Computed values

Task: estimate the hybrid DFT (HSE06) result for CaMg2I6 [P-31m].
Answer: calculated band gap 4.0 eV